DFT (r2SCAN) run on strontium pyroniobate [Fd-3m], (110)-oriented surface finished: surface energy = 1.22 J/m²
r2SCAN+rVV10 run on ZrO2(−111) (baddeleyite type) covered by Ta(110) finished: spacing = 1.41 Å
HSE06 with spin–orbit coupling run on In0.25Al0.1875Ga0.5625As/Al0.625Ga0.375As0.9375Sb0.0625 on GaAs(001) finished: electron barrier from the first layer into the second = 0.307 eV, hole barrier from the first layer into the second = 0.210 eV, calculated first layer's gap = 1.26 eV, calculated second layer's gap = 1.78 eV
r2SCAN+rVV10 with HSE06 band edges run on KF(100) [Fm-3m]/BaSnO3(100) [Pm-3m] heterointerface finished: valence offset (film less substrate) = -3.45 eV, conduction offset (film less substrate) = 2.36 eV
r2SCAN+rVV10 run on Cmc21 Ag5SbS4(110) on R-3m Sb2Te3(0001) finished: work of separation = 0.263 J/m², shortest distance across = 3.00 Å, interface dipole = 0.179 eV
r2SCAN+rVV10 run on bilayer with MoSi2N4 on top of MoS2 finished: binding energy = 19.3 meV/Å², spacing = 3.32 Å, interface dipole = -0.130 eV
r2SCAN+rVV10 run on CaS(100) [Fm-3m] covered by Cs2Se3(010) [Cmc21] finished: work of separation = 0.353 J/m², shortest distance across = 3.25 Å, interface dipole = -1.31 eV
HSE06 with spin–orbit coupling run on InxGa1−xAs (x = 0.375)–AlxGa1−xAs (x = 0.0625) heterointerface, strained to GaAs (001) finished: electron barrier from the first layer into the second = 0.362 eV, hole barrier from the first layer into the second = 0.188 eV, calculated first layer's gap = 0.823 eV, calculated second layer's gap = 1.37 eV
r2SCAN+rVV10 with HSE06 band edges run on PrN(100) [Fm-3m]/BaSnO3(100) [Pm-3m] heterointerface (remark: 4f levels left out) finished: valence offset (film less substrate) = 2.16 eV, conduction offset (film less substrate) = -0.00942 eV
r2SCAN with HSE06 band edges run on Pt/BAs(001) (remark: this method failed a lab check: a barrier's change between two contacts on one III–V crystal; this method failed a lab check: a barrier's change between two nitrides or other such compounds on Si or Ge) finished: electron barrier = 1.41 eV, hole barrier = 0.356 eV
DFT-PBEsol run on SrCaAl4 [Imm2] finished: shear modulus = 34 GPa, Young's modulus = 83 GPa
r2SCAN+rVV10 with HSE06 band edges run on Mg2SiO4(100) [Pnma]/WSe2(0001) [P63/mmc] heterointerface finished: valence offset (film less substrate) = -1.28 eV, conduction offset (film less substrate) = 4.09 eV